Calculated properties

r²SCAN ΔSCF on r²SCAN+rVV10 geometries gives a Cl atom (bonded to Ge of the surface; accepting an H bond from O) of reacted Cl2 (split into Cl (on Ge) and Cl (with no bond to the surface)) on Ge(100)-(2×1) slab with one OH at the same end of every dimer in a row and one H at the opposite end (at a coverage of 0.78/nm²) (remark: other products may be lower) a binding energy Eb of the chlorine 2p3/2 level with respect to the vacuum level of the surface without adsorbates (calibrated to one measured line) of 203.39 eV. GGA-PBEsol predicts that substitutional O on the S site (O_S) in molybdenite (MoS2) (space group P63/mmc) (2H, expt. lattice, q = 0, defect point group C_3v) has a mean O–Mo distance (defect O to 3 Mo neighbours) of 2.060 angstrom. r²SCAN on HSE06 geometries gives Ca on Hf's site next to a vacancy of O in monoclinic HfO2 (space group P21/c) (charge +1, spin 1/2, on the O site with 3 Hf at a mean 2.08 Å, about C1 symmetry, nucleus: Ca with 6 O at 2.20 to 2.32 Å, part of the defect, 2.26 Å from the atom with the most spin) (remark: this charge is never the stable one) a CQ(⁴³Ca) of -6.47 MHz and a local spin population from Voronoi analysis of -0.001 electrons. HSE predicts that Mn on Si's site in 3C-SiC (space group F-43m) (3C polytype, charge +1, spin 1, about Td symmetry, nucleus: Si with 4 C at 1.88 to 1.91 Å, 3.1 Å from the atom with the most spin, mean of 12 alike) (remark: may be spin-contaminated; the isotropic part lacks core polarization) has a smallest-magnitude principal value of the ²⁹Si hyperfine tensor of -13.8 MHz, an intermediate-magnitude principal value of the ²⁹Si hyperfine tensor of -14.3 MHz and a largest-magnitude principal value of the ²⁹Si hyperfine tensor of -17.4 MHz. r²SCAN gives an In atom (bonded to 4 O and 1 H; to 5 O without the defect; 1.88 Å from the defect) at interstitial H (charge -1; as H on metal; nearest metals Ga at 1.7 Å, In at 1.9 Å, Ga at 2.8 Å, Ga at 3.0 Å and Ga at 3.0 Å) in a-InGaZnO (In:Ga:Zn = 2:3:1) (remark: such values missed their lab check, which had only other elements; a learned potential made the glass; usually not the lowest form at this charge) a ¹¹⁵In NMR quadrupolar coupling parameter C_Q of 239 MHz and a ηQ of 0.25. harmonic transition-state theory on rev-vdW-DF2 predicts that the surface dissociation step CH3NH2* + * → CH2NH2* + H* on Al/Ru-terminated RuAl(110) (remark: this method missed its lab check on barriers) has a log₁₀ of the forward rate constant kf (s⁻¹) at 200 °C of 6.5, a log₁₀ of the forward rate constant kf (s⁻¹) at 300 °C of 7.6, a log₁₀ of the forward rate constant kf (s⁻¹) at 400 °C of 8.3, a log10 kb (s⁻¹ per site, unit coverages) at 300 °C of 5.4 and a log10 of the reaction probability per incident gas molecule at 300 °C of 0.0. rev-vdW-DF2//r²SCAN+rVV10 gives the removal of one surface atom as NO(g) on initially bare ZrN(100), after replacing 9.5 N per nm² by 2 O each (0.84 nm² cell) (remark: not checked against measurements; a rebuilt layer, which a real surface needn't reach; an upper bound; the slab may be too thin) a ΔE_removal at the most favorable site found, with any ligands drawn from the surface of 11.28 eV. r²SCAN gives Si incorporated on an interfacial Al lattice site in a commensurate RuAl(110)/Ti(0001) heterostructure (A = 1.26 nm² per solute, coincidence lattice of 10:18 surface meshes, azimuthal rotation 5.3°, Ti strained by -2.2% and -4.2%) (remark: not checked against measurements; an idealized interface, with no sites tried inside the Ti; a lower structure may exist; a lower, rearranged form isn't counted) an E_seg at the most stable segregation site, relative to a substitutional site in bulk RuAl (negative if bound) of -0.04 eV. RPBE ΔSCF on r²SCAN+rVV10 geometries predicts that a C atom (bonded to 3 H and C; one of 8 alike) of intact adsorbed Ti(OiPr)4 on clean, distorted cubic TaN(100) surface (at a coverage of 0.65/nm²) (remark: not checked against measurements; the thin slab distorts; the surface is metastable, as it has a lower form; the slab is probably too thin, so it may be 0.4 eV off; the hole is probably overscreened in this small cell) has a core-level C 1s binding-energy shift (relative to C bonded to 3 H and C in gaseous Ti(OiPr)4, after adding the adsorbate-free surface's work function) of -1.19 eV. ωB97M-V/SMD//B3LYP-D4 gives the cleavage of the Si–O bond in the Zr silicate model cluster SiF3-OZr(OH)3 by aqueous HF2⁻ (associative attack at 1 molar etchant, with 3 more water molecules included explicitly) (remark: this method missed its lab check; the change with temperature is unreliable; the metal has fewer neighbors than in many solids, so may react far more easily than its film; the metal may hold too few waters; forms with a further bridge, which can be much lower, were left out) a Gibbs energy of activation at 80 °C taken as the largest increase from the reactants or any preceding minimum of 55.0 kJ/mol and a base-10 logarithm of the per-bond Eyring rate in s⁻¹ at 80 °C and an etchant concentration of 1 mol L⁻¹ of 4.7. PBEsol on r²SCAN+rVV10 geometries gives a free-standing (101) film of 6 cation layers cut from tetragonal (P42/nmc) ZrO2 (indexed on a 3.6 × 3.6 × 5.2 Å cell, with 2 H2O taken up on each face, doped with 2 N for O and 1 O vacancy per 45 Å² cell, dopants in the second cation layer) (remark: not checked against measurements; includes a lasting rearrangement of the host; sensitive to the arrangement of H) a vacuum-level offset of the doped film minus that of the undoped film (dopant-side face relative to the opposite face) of -0.47 eV. HISS gives N on Si's site next to Sn on Si's site in diamond cubic Si (space group Fd-3m) (net spin 0 μB at charge +1 and 1 μB at charge 0) (remark: this method missed its lab check) a transition level ε(0/+1) measured from the VBM of 0.86 eV and a transition level ε(0/+1) measured down from the CBM of 0.56 eV. harmonic transition-state theory on optB88-vdW//rev-vdW-DF2 gives the reaction Rh(CH2CHCHCH2)(Cp)* → Rh(CH2CHCHCH)(Cp)* + H* on Rh(111) precovered with 12.7 H per nm² (1.57 nm² surface supercell) (remark: the same calculation in rev-vdW-DF2 missed its lab check on clean surfaces' barriers; may be too fast, as any rise to the separated fragments isn't counted) a log₁₀ of the reaction probability per gas-surface collision at 300 °C, without blocking by the layer of 0.0. LAK on r²SCAN geometries gives B-doped InGaZnO4 (R3m, 25% of Zn sites substituted, 3.1×10²¹ cm⁻³) (crystal with separate Ga and Zn layers, neutral dopants in a periodic supercell, undoped r2SCAN lattice parameters, Cs site symmetry, without SOC) (remark: the same calculation in HSE06 missed its lab check; the host is distorted throughout the cell; another form is close in energy, and other methods may prefer it) a calculated shift in band-gap energy when the undoped host is given as many electrons, balanced by a uniform positive background charge of 0.034 eV, an absorption-edge upshift ΔE (undoped host + jellium, same electron concentration n) of 2.003 eV, an optical effective mass m*_opt of the dopant-free host with as many extra electrons and a uniform neutralizing background of 0.644 m₀ and a bare plasma frequency ωp of the dopant-free host with equally many electrons in jellium of 2.56 eV. PBEsol ΔSCF on r²SCAN geometries gives a vacancy–H defect pair (V_O–H_i) in rutile TiO2 (space group P42/mnm) (charge +1, atom: O with 3 Ti at 1.84 to 2.01 Å, 3.9 Å from the defect) (remark: such values missed their lab check; the H fills the vacancy) a change in oxygen 1s binding energy from its perfect-crystal value of 0.20 eV. RPBE ΔSCF on r²SCAN+rVV10 geometries predicts that an N atom (bonded to 2 C and Ta) of intact adsorbed Ta(NtBu)(NEt2)3 on bare Ru(0001) (coverage 0.63 per nm²) (remark: not checked against measurements) has a core-level N 1s binding-energy shift (relative to N bonded to 2 C and Ta in gaseous Ta(NtBu)(NEt2)3, after adding the adsorbate-free surface's work function) of -0.15 eV. ωB97M-V//ωB97X-D3(BJ) predicts that the gas-phase dissociative ionization e⁻ + Zr(NMe2)(OH)2 → Zr(OH)2 + NMe2⁺ (rearranged) + 2 e⁻ (remark: not checked against measurements; a ground state's spin is unsure) has a 0 K thermochemical threshold energy of 9.80 eV. RPBE on r²SCAN geometries predicts that substitutional Zn on the Hf site (Zn_Hf) in hafnium carbide HfC (space group Fm-3m) (remark: not checked against measurements) has a heat of solution of zinc (references: bulk Zn and bulk Hf) of 6.28 eV. r²SCAN+rVV10 predicts that a w-Al0.67Sc0.33N(0001) capacitor (Al(111) electrodes, shorted, V = 0) (8 cation planes thick, ordered alloy with zigzag chains of the rarer cation, fcc Al strained to fit the film, abrupt single-domain model, polarized from bottom to top, with one N vacancy in the layer of cation plane 7 from the bottom, one per 55 Å², neutral cell, planes counted from the interface that the polarization points away from) (remark: not checked against measurements; an electrode reconstructed) has an out-of-plane polar cation–anion displacement in cation layer 1 of 0.46 angstrom, an out-of-plane polar cation–anion displacement in cation layer 2 of 0.48 angstrom, an out-of-plane polar cation–anion displacement in cation layer 3 of 0.49 angstrom, an out-of-plane polar cation–anion displacement in cation layer 4 of 0.48 angstrom, an out-of-plane polar cation–anion displacement in cation layer 5 of 0.48 angstrom and an out-of-plane polar cation–anion displacement in cation layer 6 of 0.47 angstrom. harmonic transition-state theory on rev-vdW-DF2 predicts that the reaction Ir(CH2CHCH2)3* + O* → Ir(CH2CHCH2)2(CH2CCH2)* + OH* on Ir(211) precovered with 7.7 O per nm² (1.82 nm² cell) (remark: this method missed its lab check on clean surfaces' barriers; the surface itself rearranges; the layer rearranges into a higher form than its reference, and a lower one may exist; may be too fast, as any rise to the separated fragments isn't counted) has a 200 °C forward rate constant per site at unit coverages, log10(k/s⁻¹) of 3.7, a 300 °C forward rate constant per site at unit coverages, log10(k/s⁻¹) of 5.0 and a 400 °C forward rate constant per site at unit coverages, log10(k/s⁻¹) of 5.9. r²SCAN+rVV10 predicts that polar o-HfO2 with 6.25% of the cations replaced by La and 1.56% of the O sites left vacant as compensation ((111) film with εxx = εyy = -2% in the film plane, one Hf30La2O63 SQS supercell, all polar units switched together via the tetragonal phase) has a saddle-point volume per cation site of 33.58 Å^3 and a calculated band-gap energy (at the transition state) of 4.2 eV. GGA-PBEsol predicts that perovskite BaTiO3 with 1 Al_Ti and 1 Nb_Ti substitutions in 8 formula units (T = 0 K, single domain, strain fixed at the zero-stress geometry, most favorable configuration found, SG Cm, pseudocubic a ≤ b ≤ c) (remark: the same calculation in r2SCAN+rVV10 missed its lab check; the cell is polar, so this may be a frozen ferroelectric's response) has an average static permittivity ⟨εs⟩ of 71.8, an a-axis static dielectric constant of 83.0, a static relative permittivity along the b axis of 83.0 and an εc(0) of 49.3. LAK on r²SCAN geometries gives an O atom (bonded to 3 In at 2.01 to 2.03 Å) in amorphous InGaO_x (In/Ga = 2/1) (defect-free, melt-quenched sample 6) (remark: such values missed their lab check; a learned potential made the glass) a ¹⁷O quadrupole coupling C_Q (eQV_zz/h) of 4.84 MHz. RPBE//rev-vdW-DF2 predicts that the reaction Mo((CH3)3CN)2(N(CH3)2)2* + H* → Mo((CH3)3CN)2(N(CH3)2)* + HN(CH3)2* on Si-terminated hexagonal MoSi2(10-11) (remark: this method puts whole depositions too far uphill) has a ΔE_rxn (species adsorbed separately) of -1.83 eV.